First-principles data

DFT (PBEsol) run on SrBi2Al2O7 (R32, No. 155), neutral Bi vacancy (V_Bi), 48-atom cell finished: net magnetic moment of the simulation cell (spin only) = 3 Bohr magnetons, maximum site-projected spin moment = 0.639 Bohr magnetons
r2SCAN+D3(BJ) run on ordered GaP0.375As0.625 (P2, No. 3), neutral As interstitial (As_i), 32-atom cell finished: net magnetic moment of the simulation cell (spin only) = 1 Bohr magnetons, maximum site-projected spin moment = 0.169 Bohr magnetons
mBJ run on KSO4 (P-1), P substituting for O (site 4 of 4), 1 in 16 finished: net magnetic moment of the simulation cell (spin only) = 1 Bohr magnetons, maximum site-projected spin moment = 0.408 Bohr magnetons
vdW-DF-cx run on ScSbO4 (I4_1md, No. 109), Sn dopant on a Sb site (Sn_Sb), 1 in 4 (remark: doubtful) finished: net magnetic moment of the simulation cell (spin only) = 0.496 Bohr magnetons, maximum site-projected spin moment = 0.118 Bohr magnetons